| formula | space group | theory | result |
|---|---|---|---|
| TiTa2Nb6 intermetallic | C2/m, monoclinic | r2SCAN meta-GGA | elastic stiffness constant C46 12.3 GPa |
| CH3NH3SnCl3 | Pm, monoclinic | r2SCAN+rVV10 | minimum N–H interatomic distance 1.02 angstrom; minimum H–C interatomic distance 1.09 angstrom; minimum H–Cl interatomic distance 2.27 angstrom; minimum Sn–Cl interatomic distance 2.56 angstrom |
| scandium zirconium sulfide ScZrS3 | P2_1/m, monoclinic | r2SCAN meta-GGA | ⟨q_Bader⟩(Sc) 1.79 e; ⟨q_Bader⟩(Zr) 2.01 e; ⟨q_Bader⟩(S) -1.27 e |
| SrMg2Cu intermetallic | Cmcm, orthorhombic | r2SCAN meta-GGA | cell volume per atom 25.2 Å3/atom |